At the LDA level, CoZnSn2O6 (space group R3) shows a magnetic moment of 0.30 μB per atom.